## tetragonal RhCrSbO6 (space group P4_2nm, No. 102)
r²SCAN+U results
μ_0M: 0.24 T